PBEsol run on BeMgP4Si2 (I-4) finished: ΔH_f = -0.35 eV per atom